At the DFT (r2SCAN) level, Hf3N4 (C2/m) (-0.75% biaxial strain in the (001) plane) shows a cell parameter a of 10.50 Å, a lattice parameter b of 3.177 Å, a c lattice constant of 5.653 Å, a ρ of 10.80 g/cm^3, an average distance from each atom to its closest neighbor of 2.145 Å and a minimum first-shell distance around N of 2.104 Å. In experiments on unstrained Hf3N4 (cubic (c-Hf3N4), I-43d), the density is 13.06 g/cm³. According to r2SCAN+rVV10, PtNiCuAl3 (P4mm) has an E_form of -0.63 eV per atom.